At the r2SCAN meta-GGA level, tetragonal AgCu8 (space group I4/mmm, #139) shows a mass per unit volume of 9.392 g/cm³, a mean distance to the closest neighbouring atom of 2.503 Å, an a of 7.747 Å, a unit cell dimension c of 3.631 Å and an Ag-site bond length averaged over the 12 nearest neighbours of 2.625 Å. According to HSE06 hybrid DFT, tetragonal AgCuZnSiSe4 (space group I-4, #82) has an atomic volume of 22.9 Å³/atom. According to r2SCAN meta-GGA, tetragonal Ag2HgGeS4 (space group I-42m, #121) (remark: without LO-TO splitting) has a top zone-centre optical mode of 371 1/cm. At the GGA-PBEsol level, orthorhombic aluminium arsenate (space group Cmmm, #65) shows a directionally averaged hole effective mass (harmonic mean) of 1.246 m₀, a Voigt–Reuss–Hill shear modulus of 147.9 GPa, a VRH-averaged elastic modulus E of 363.2 GPa, a Voigt-Reuss-Hill Poisson ratio ν_VRH of 0.228 and an isotropic aggregate VP of 9.075 km/s. At the BEEF-vdW level, tetragonal Ru3ZnSiGe (space group I4/mmm, #139) shows a formation energy of -0.30 eV per atom. At the MS1 level, ScAu5 (space group F-43m) shows a DOS within ~0.2 eV of EF of 0.525 states/eV per atom. At the GGA-PBEsol level, tetragonal Mg2ZnNi (space group P4/mmm, #123) shows a formation energy of -0.08 eV per atom. According to rVV10, I8BrCl3 (space group P1) (-0.75% biaxial strain in the (100) plane) has a lowest q = 0 optical phonon frequency ν_opt (minus sign if imaginary) of 16.91 1/cm.